Y2TiMnGa2B (Cm) by DFT-PBEsol -> V/N 17.8 Å³ per atom
ordered Ta0.5Nb0.5Zn (P4mm) by r2SCAN+D3(BJ)+SOC -> V/N 16.3 Å³ per atom
Mo2WMn6Si3 (C2/m) by DFT-HSE06 -> V/N 11.7 Å³ per atom
Ta3Nb4Mn (P4/mmm) by DFT-r2SCAN -> V/N 17.1 Å³ per atom